DFT results

| crystal | space group | system | method | remark | ΔE_sub [eV] |
|---|---|---|---|---|---|
| antiperovskite Ni3ZnC | - | Al substituting for Zn (AlZn), 1 of 8 replaced | r2SCAN+rVV10 | - | -0.87 |
| Ni6Zn2C | Fm-3m | Al substituting for Zn (AlZn), 1 of 8 replaced | WC | doubtful: it includes the strain energy of another functional's geometry | -0.94 |
| PdTl2 | I4/mcm | Cd substituting for Pd (CdPd), 1 of 8 replaced | hybrid DFT (HSE06) | - | 1.13 |
| CaMg2Pd9 | P4/mmm | Pb substituting for Mg (PbMg), 1 of 4 replaced | SCAN | doubtful: it includes the strain energy of another functional's geometry | 0.90 |
| BeHg6Te7 | R3 | Zn substituting for Hg (site 1 of 2), 1 in 12 | SevenNet-l3i5 (machine-learned potential) | - | -0.58 |
| TlSe-type InGaTe2 | I4/mcm | Be substituting for Ga, 1 in 8 | WC | doubtful: it includes the strain energy of another functional's geometry | 0.21 |
| Ta3B4 | Immm | Se substituting for B (SeB) (9-fold site), 1 of 20 replaced | DFT (PBEsol) | - | 5.86 |
| CaTi2O4 | Cmcm | Cl substituting for O (next to 2 Ca and 3 Ti), 1 in 24 | hybrid DFT (HSE06) | - | 4.93 |
| Zn2SiO4-V | Imma | Mn substituting for Si, 1 in 4 | DFT (PBEsol) | - | 4.32 |
| Co2AlSi2 | P-3m1 | Cr substituting for Al (CrAl), 1 of 6 replaced | hybrid DFT (HSE06) | doubtful | 1.86 |
| AgZnInSe3 | Cm | Tl substituting for In (TlIn), 1 of 6 replaced | hybrid DFT (HSE06) | - | 1.11 |
| Cd8SSe3Te4 | P3m1 | P substituting for Se (PSe) (site 2 of 3), 1 of 9 replaced | DFT (r2SCAN) | - | 2.09 |
| rhombohedral LaNiO3 | - | Hf substituting for La (HfLa), 1 of 8 replaced | SOGGA | doubtful: it includes the strain energy of another functional's geometry | 0.49 |
| Y2Ir3Ga | R-3m | Zn substituting for Ga, 1 in 4 | DFT (LDA) | doubtful: it includes the strain energy of another functional's geometry | 0.64 |
| LaCo3CuC | P6/mmm | Ge substituting for C (GeC), 1 of 6 replaced | hybrid DFT (HSE06) | doubtful: it includes the strain energy of another functional's geometry | 1.57 |
| Y3IrRhPtZn3 | P3 | Co substituting for Rh (CoRh), 1 of 6 replaced | DFT (PBEsol) | - | 1.25 |
| Rh4Zn2SnSi | P4/mmm | Bi substituting for Sn (BiSn), 1 of 4 replaced | DFT (r2SCAN) | - | 1.71 |
| Ca2GeSiN4 | I-4 | B substituting for Si (BSi), 1 of 4 replaced | hybrid DFT (HSE06) | doubtful: it includes the strain energy of another functional's geometry | 4.13 |
| Mo6IrCu | Pm-3 | Pt substituting for Cu (PtCu), 1 of 4 replaced | DFT (PBEsol) | - | -0.97 |
| HfZrSn2S8 | C2/m | Cl substituting for S (ClS) (next to 1 Hf, 1 Sn and 1 Zr), 1 of 32 replaced | DFT (PBEsol) | - | -1.27 |
| In4HgSeTe2 | P2/m | Ga substituting for Hg (GaHg), 1 of 4 replaced | DFT (PBEsol) | - | 0.21 |
| MgZnS2 | P-4m2 | Ga substituting for Mg (GaMg), 1 of 8 replaced | hybrid DFT (HSE06) | doubtful: it includes the strain energy of another functional's geometry | 3.07 |
| luzonite Cu3AsS4 | - | Bi substituting for As (BiAs), 1 of 4 replaced | r2SCAN+rVV10 | - | 0.32 |
| CdZnSi2As4 | I-4 | Tl substituting for Cd (TlCd), 1 of 5 replaced | DFT (r2SCAN) | - | 1.69 |